Compound & Space group & Theory & Calculated band gap [eV] \\
\hline
InHg2AgSe4 & No. 121 & DFT-r2SCAN & 0.00 \\